compound	symmetry	theory	formation energy [eV/atom]	experiment
Cu<sub>6</sub>ScO<sub>8</sub>	Fm-3m, no. 225	r2SCAN+U	-1.26	-
NiPdTeO<sub>6</sub>	P4<sub>2</sub>nm, no. 102	r2SCAN+U	-1.01	-
scheelite-type silver(I) perrhenate	-	r2SCAN+rVV10	-1.43	formation enthalpy -176 kcal/mol, or -1.27 eV/atom (298 K)
Bi2O2BrCl	P4/nmm	r2SCAN+D4	-1.38	-
Sc<sub>3</sub>S<sub>2</sub>	R-3m, no. 166	DFT (r2SCAN)	-1.69	-
PtGaGe	Pnma, no. 62	DFT (r2SCAN)	-0.28	-
BaNd<sub>2</sub>O<sub>4</sub>	Pnma, no. 62	DFT (r2SCAN)	-3.41	-
Zr3Fe4Si4	Immm	DFT (r2SCAN)	-0.62	-
NiRh2S4	Fd-3m	DFT (r2SCAN)	-0.59	-
monoclinic perovskite bismuth manganese trioxide	C2/c, no. 15	r2SCAN+U	-1.68	-
BeZnGe2Sb4	I-42m	hybrid DFT (HSE06)	-0.03	-
CdZn<sub>2</sub>Te<sub>3</sub>	Cc, no. 9	r2SCAN+rVV10	-0.52	-
GaGe2Sb	I-42d	DFT (r2SCAN)	-0.01	-
La<sub>2</sub>LuSe<sub>3</sub>	P-3m1, no. 164	DFT (r2SCAN)	-2.10	-
BiMg<sub>2</sub>O<sub>4</sub>	C2/m, no. 12	DFT (r2SCAN)	-2.05	-
AgGaTeSe	Cc, no. 9	r2SCAN+rVV10	-0.40	-